DFT results

Compound; Space group; System; Theory; Remark; E_sol at the solubility limit [eV]; Solute relaxation volume [Å³ per solute atom]
LaAlGe (lanthanum aluminum germanide); I41md, #109; P at infinite dilution; r2SCAN; it replaces Ge; 0.95; -4.6